Calculated properties

Calculations on a barium dopant on a magnesium site (BaMg) in MgZnO2 (Pmc21, No. 26) (ordered alloy) with DD-RSH-CAM yield a spectral width of the emission at T = 300 K (e⁻ capture, initial q = +1) of 0.65 eV. With RPBE on r2SCAN geometries, we obtain for one impact of a neutral 5 eV F atom on reconstructed amorphous SiO2 with F (incidence along the surface normal, lateral distance 0.56 Å to the F atom 1.4 Å below the top and 0.92 Å to the Si atom 2.3 Å below the top, slab temperature 0 K) (remark: not checked against measurements; one trajectory, not a mean; a learned potential made the glass) a lasting energy change of the relaxed slab holding the F and whatever left it, at rest, relative to the untouched slab and the free projectile of -0.60 eV. With RPBE//r2SCAN+rVV10, we obtain for the reaction Sn* + 4 F* + 2 H(Me2amd)(g) → Sn vacancy + SnF2(Me2amd)2(g) + 2 HF(g) (Me2amd = N,N'-dimethylacetamidinate) at a top Sn atom (originally bonded to 5 O and 1 F) on fluorinated rutile SnO2(110) surface with F coverage of 9.3 nm⁻² (1.29 nm² supercell) (remark: r2SCAN+rVV10 missed its lab check on which materials etch; sensitive to the slab's thickness) an overall energy of reaction per atom etched of 2.48 eV. Calculations on Pt on Si's site in 3C-SiC (F-43m) (3C polytype, charge -1, spin 3/2, about Td symmetry, nucleus: Si with 4 C at 1.87 to 1.89 Å, 6.17 Å from the atom with the most spin, mean of 12 alike) with hybrid DFT (HSE06) yield a Voronoi atomic spin population ρ of 0.004 electrons and a p contribution to the site's PAW-sphere spin magnetisation of 0.002 electrons. Calculations on the band of the antisymmetric C-H stretch of CH3 bonded to Al (2 modes per cell) at the reacting site after the step AlMe3 → AlMe2* + Me* on Ru(0001) covered by a quarter monolayer of hcp-hollow O in a (2×2) structure (1.0 nm² surface cell) with rev-vdW-DF2 (remark: not checked against measurements; the product may have lower forms) yield an IR intensity per cell from the dynamic dipole normal to the surface of 2.6 km/mol. Calculations on CH3NCH2 adsorbed on Al-terminated Ni2Al3(10-11) with r2SCAN+rVV10//rev-vdW-DF2 (remark: the same calculation in rev-vdW-DF2 missed its lab check on binding energies) yield a harmonic-oscillator adsorption free energy at 10 Pa, 200 °C of -1.31 eV, a harmonic-oscillator adsorption free energy at 10 Pa, 300 °C of -1.03 eV and a harmonic-oscillator adsorption free energy at 10 Pa, 400 °C of -0.76 eV. Calculations on substitutional molybdenum (MoC) in C (Fd-3m, No. 227) (charge state +2, off-center Mo, free-carrier scattering neglected, defect concentration 1×10²⁰ cm⁻³) with r2SCAN + T-matrix and Boltzmann transport (remark: this method missed its lab check on dopants that give free carriers) yield a mean defect-induced phonon scattering rate at 4 THz of 4.3 ns⁻¹, a mean defect-induced phonon scattering rate at 6 THz of 77 ns⁻¹, a mean defect-induced phonon scattering rate at 8 THz of 850 ns⁻¹, a mean defect-induced phonon scattering rate at 12 THz of 120 ns⁻¹, a mean defect-induced phonon scattering rate at 16 THz of 190 ns⁻¹ and a mean defect-induced phonon scattering rate at 24 THz of 180 ns⁻¹. Calculations on an In atom (bonded to 6 O at 2.11 to 2.40 Å) in amorphous indium-zinc oxide (5:1 In:Zn) (non-defective cell, melt-quench realization 5) with HSE06 on r2SCAN geometries (remark: such values missed their lab check, which had only other elements; a learned potential made the glass) yield a C_Q(¹¹⁵In) of 230 MHz. With rev-vdW-DF2, we obtain for the band of the umbrella of GeH3 bonded to Si (2 modes per cell) at the reacting site after the step Ge2H6(g) → GeH3* + GeH3* (at two neighbouring top atoms (bare Si and bare Si)) on (111)-oriented silicon with hydrogen surface termination outside the reaction site (1.2 nm² surface cell) (remark: the product may have lower forms) an ω_harm (intensity-weighted mean) of 758 cm-1. With r2SCAN+rVV10 with HSE06 band edges, we obtain for Ge on S's site in stibnite Sb2S3 (Pnma) (on the 4c site with 3 Sb neighbours at a mean 2.75 Å) a transition level ε(+4/+2) measured from the VBM of 0.68 eV, a transition level ε(+4/+2) measured down from the CBM of 1.14 eV, a transition level ε(+2/0) measured from the VBM of 0.95 eV, a transition level ε(+2/0) measured down from the CBM of 0.88 eV, a transition level ε(0/-2) measured from the VBM of 1.25 eV and a transition level ε(0/-2) measured down from the CBM of 0.58 eV. Calculations on a free-standing 1.78 nm thick (10-11) film of Ti (P63/mmc) (16 atomic layers, both faces Ti-terminated and cut 0.37 Å above the next layer, 300 K, current along [11-2-3]) with DFT (r2SCAN) (remark: not checked against measurements; magnetic here, unlike the bulk, perhaps spuriously; functionals differ widely on its moments) yield a G_ball/W (ΔE_F = -0.2 eV) of 9.51 G₀/nm, a G_ball/W (ΔE_F = -0.1 eV) of 8.53 G₀/nm, a G_ball/W (ΔE_F = +0.1 eV) of 8.88 G₀/nm and a G_ball/W (ΔE_F = +0.2 eV) of 10.8 G₀/nm. Calculations on a pair made of a silicon dopant on an yttrium site and a calcium dopant on an yttrium site (SiY–CaY) in cubic Y2O3 (charge 0, C1 symmetry, local vibrational mode: the 2nd highest of 4, mainly a stretch of O-Si) with DFT (r2SCAN) (remark: its lab check passed, but had no case like this) yield a harmonic frequency ω of 772 cm-1, a harmonic vibrational frequency with silicon-30 substituted for the defect's silicon-28 atom of 763 cm-1 and a harmonic vibrational frequency with ¹⁸O substituted for ¹⁶O at an O site 1.69 Å from the defect Si atom of 751 cm-1. With rev-vdW-DF2, we obtain for the band of the antisymmetric C-H stretch of CH3 bonded to N (2 modes per cell) at the reacting site after the step NMe2* → NMe* + CH3* (earlier: NMe2 is adsorbed alone) on bare Mo(110) (1.1 nm² cell) (remark: not checked against measurements; the product may have lower forms) an IR intensity per cell from the dynamic dipole normal to the surface of 0.0 km/mol. Calculations on layered hexagonal GaN co-doped with 4.17 cat% Li and 8.33 cat% Ti, held flat (zero pressure, one Ga42Ti4Li2N48 SQS) with DFT-PBEsol (remark: not checked against measurements) yield a lattice constant a of 3.326 Å and a unit-cell parameter c of 4.644 Å. With LAK on r2SCAN geometries, we obtain for ZnSe (space group F-43m) doped with 3.4×10²⁰ cm⁻³ Al occupying 1.56% of the Zn sublattice (neutral dopants on a regular lattice, r2SCAN cell of the dopant-free crystal, SOC off) (remark: not checked against measurements) an Ω_cell × rms electron–dopant matrix element M_kk′ for k and k′ 0.48 Å⁻¹ apart at 0.94 eV from the band edge of 100 eV Å³. Calculations on a surface Pt atom (bonded to 9 Pt, and to Cl and Hf of the adsorbate; 0.1 Å above the adsorbate-free surface's top heavy atom) beside intact adsorbed HfCl4 on bare Pt(111) surface (adsorbed at an areal density of 0.94/nm²) with r2SCAN ΔSCF on r2SCAN+rVV10 geometries (remark: its lab check passed, but had no case like this) yield a Pt 4f7/2 binding energy (referenced to the Fermi level, calibrated to one measured line) of 70.98 eV, a Pt 4f7/2 BE shift from the substrate signal of -0.08 eV, an initial-state component of the Pt 4f7/2 binding energy shift with respect to the substrate line of -0.20 eV and a Pt 4f7/2 XPS shift due to final-state effects, measured from the substrate's own peak of 0.12 eV.